Calculated properties

Co2FeMn3O24P6 (P1, No. 1); r²SCAN+U; other spins edge below the valence band top 0.79 eV; other spins edge above the conduction band bottom 0.37 eV
Ag2AlY6 (Immm, No. 71); r2SCAN meta-GGA; states at the Fermi level 0.88 per eV per atom